Crystal	Symmetry	System	Method	Remark	Substitution energy E_sub [eV]
Fe13Ge3	Pm-3m	Ag substituting for Fe (site 2 of 4), 1 in 26	OFR2	doubtful: it includes the strain energy of another functional's geometry	1.91
Hf3SnO8	P2	V substituting for Hf (site 1 of 3), 1 in 6	r2SCAN meta-GGA	doubtful	4.01
Pb8S5Se3	P2/m	Br substituting for Se (site 1 of 2), 1 in 6	r2SCAN meta-GGA	-	0.19
ordered Hf0.75Ti0.25N	No. 123	C substituting for N (C_N) (next to 2 Hf and 4 Ti), substituted fraction x = 1/16	vdW-DF2	-	0.96
In5Ga3P5Sb3	P1	Cd substituting for Ga (site 2 of 3), 1 in 6	MACE-MPA-0+D3(BJ) (machine-learned potential)	-	0.74
AuAgIn4	P4/mmm	Li substituting for Ag, 1 in 4	r2SCAN meta-GGA	-	-0.14
Sr5O4	No. 87	Ca substituting for Sr (Ca_Sr) (5-fold site), substituted fraction x = 1/20	HSE06 hybrid DFT	doubtful: it includes the strain energy of another functional's geometry	-0.21
montroydite (mercuric oxide)	-	As substituting for Hg (As_Hg), substituted fraction x = 1/16	HSE06 hybrid DFT	doubtful: it includes the strain energy of another functional's geometry	0.08
P2WO8	No. 2	S substituting for O (S_O) (site 4 of 6), substituted fraction x = 1/32	MS0	doubtful: it includes the strain energy of another functional's geometry	3.77
LaCoAl6	No. 123	Zn substituting for Al (Zn_Al) (5-fold site), substituted fraction x = 1/24	PET-OMAD-S (machine-learned potential)	-	-0.32
Ba5Sn2Bi	No. 69	Pb substituting for Bi (Pb_Bi), substituted fraction x = 1/4	HSE06 hybrid DFT	doubtful: it includes the strain energy of another functional's geometry	0.96
BaMg2Au2	No. 139	Ag substituting for Au (Ag_Au), substituted fraction x = 1/10	HSE06 hybrid DFT	-	0.96
Y2Hf3Zn2	No. 160	In substituting for Zn (In_Zn) (next to 4 Hf, 4 Y and 3 Zn), substituted fraction x = 1/8	r2SCAN+D3(BJ)-ATM+SOC	doubtful: it includes the strain energy of another functional's geometry	-0.09
chalcopyrite silver gallium selenide	-	Co substituting for Ag (Co_Ag), substituted fraction x = 1/8	r2SCAN+rVV10	-	0.92
SrAl2Se4	No. 66	In substituting for Al (In_Al), substituted fraction x = 1/16	optPBE-vdW	doubtful: it includes the strain energy of another functional's geometry	1.30
calcium selenite	No. 14	P substituting for O (P_O) (site 2 of 3), substituted fraction x = 1/24	DFT-LDA	doubtful: it includes the strain energy of another functional's geometry	6.18